DFT results

1. orthorhombic Sc₂ReSi₂ (Immm): r2SCAN meta-GGA D_calc 6.46 g cm⁻³, ΔE vs. competing phases 44 meV atom⁻¹, cohesive energy per atom 5.71 eV atom⁻¹, electronic density of states at the Fermi level N(E_F) 0.61 per eV per atom
2. rhombohedral Bi₂AuTe₄ (R-3m): r2SCAN+rVV10 D_calc 8.67 g cm⁻³, cohesive energy per atom 2.83 eV atom⁻¹, electronic density of states at the Fermi level N(E_F) 0.798 per eV per atom
3. LiAgGa2O4 (Pc): r2SCAN meta-GGA D_calc 5.39 g cm⁻³, ΔE vs. competing phases 72 meV atom⁻¹, cohesive energy per atom 4.43 eV atom⁻¹
4. trigonal Sr₂CdS₃ (P-3m1): r2SCAN+rVV10 D_calc 4.33 g cm⁻³, ΔE vs. competing phases 48 meV atom⁻¹, cohesive energy per atom 4.27 eV atom⁻¹
5. monoclinic NaSr₃AlAs₂Se₂ (P2/m): r2SCAN+rVV10 D_calc 4.20 g cm⁻³, ΔE vs. competing phases 24 meV atom⁻¹, cohesive energy per atom 4.04 eV atom⁻¹
6. rhombohedral AgCrSe₂ (R3m): r2SCAN+rVV10 D_calc 6.33 g cm⁻³, ΔE vs. competing phases 1 meV atom⁻¹, cohesive energy per atom 3.65 eV atom⁻¹
7. trigonal B₂CN₂ (P3m1): r2SCAN meta-GGA D_calc 3.50 g cm⁻³, ΔE vs. competing phases 119 meV atom⁻¹, cohesive energy per atom 6.90 eV atom⁻¹
8. α-Na₃PO₄: r2SCAN meta-GGA D_calc 2.79 g cm⁻³, ΔE vs. competing phases -149 meV atom⁻¹, cohesive energy per atom 4.62 eV atom⁻¹ [experimental value: cohesive energy 3550.7 kJ/mol (enthalpy of atomisation at 298 K)]
9. tetragonal KBa₂HfTaO₇ (P4/nmm): r2SCAN meta-GGA D_calc 7.10 g cm⁻³, ΔE vs. competing phases 16 meV atom⁻¹, cohesive energy per atom 6.51 eV atom⁻¹
10. tetragonal GaSnSbO₆ (P4₂nm): DFT-LDA D_calc 6.83 g cm⁻³
11. trigonal AlTi₂S₆ (P-31m): vdW-DF3-opt2 D_calc 3.13 g cm⁻³, ΔE vs. competing phases 106 meV atom⁻¹, electronic density of states at the Fermi level N(E_F) 0.33 per eV per atom
12. monoclinic CrTa₁₂O₃₃ (C2): r2SCAN meta-GGA D_calc 7.24 g cm⁻³, ΔE vs. competing phases -15 meV atom⁻¹, cohesive energy per atom 7.18 eV atom⁻¹
13. hexagonal W₂TeS₃ (P6₃/mmc): r2SCAN+rVV10 D_calc 8.12 g cm⁻³, ΔE vs. competing phases 26 meV atom⁻¹, cohesive energy per atom 5.44 eV atom⁻¹
14. triclinic Ba₅In₃HfTa₃O₁₈ (P-1): r2SCAN meta-GGA D_calc 7.95 g cm⁻³, cohesive energy per atom 6.29 eV atom⁻¹
15. cubic Fe₂ZrGa (Fm-3m): r2SCAN meta-GGA D_calc 7.61 g cm⁻³, ΔE vs. competing phases 272 meV atom⁻¹, cohesive energy per atom 4.55 eV atom⁻¹, electronic density of states at the Fermi level N(E_F) 0.77 per eV per atom
16. NdZnAsO (P63mc): r2SCAN meta-GGA D_calc 6.58 g cm⁻³, ΔE vs. competing phases 73 meV atom⁻¹
17. monoclinic Fe₂CoAl₈ (C2/m): r2SCAN meta-GGA D_calc 4.08 g cm⁻³, ΔE vs. competing phases 102 meV atom⁻¹, cohesive energy per atom 4.08 eV atom⁻¹, electronic density of states at the Fermi level N(E_F) 0.33 per eV per atom
18. hexagonal BaScGa (P-62m): DFT (PBEsol) D_calc 4.91 g cm⁻³, ΔE vs. competing phases 273 meV atom⁻¹, electronic density of states at the Fermi level N(E_F) 1.22 per eV per atom
19. Cs3Sc8Zr4O8N8 (R-3m): r2SCAN+rVV10 D_calc 5.15 g cm⁻³, ΔE vs. competing phases 43 meV atom⁻¹, cohesive energy per atom 6.56 eV atom⁻¹, electronic density of states at the Fermi level N(E_F) 0.13 per eV per atom
20. orthorhombic HgBrCl (Pnma): r2SCAN+rVV10 D_calc 6.06 g cm⁻³, ΔE vs. competing phases 9 meV atom⁻¹, cohesive energy per atom 1.86 eV atom⁻¹ [experimental value: HgBrCl (phase not stated): density 5.72 g/cm³]
21. hexagonal Zr₅Sb₃N (P6₃/mcm): r2SCAN meta-GGA D_calc 7.82 g cm⁻³, ΔE vs. competing phases 30 meV atom⁻¹, cohesive energy per atom 5.59 eV atom⁻¹, electronic density of states at the Fermi level N(E_F) 0.63 per eV per atom
22. trigonal Si₈C₆O₇ (P-31m): r2SCAN meta-GGA D_calc 2.63 g cm⁻³, ΔE vs. competing phases 230 meV atom⁻¹, cohesive energy per atom 6.29 eV atom⁻¹
23. monoclinic Cs₂CaCl₄ (P2₁/c), spin polarization neglected: r2SCAN meta-GGA D_calc 2.78 g cm⁻³, cohesive energy per atom 3.66 eV atom⁻¹
24. trigonal Mg₂ZnO₃ (P-3m1): r2SCAN+rVV10 D_calc 4.79 g cm⁻³, cohesive energy per atom 4.86 eV atom⁻¹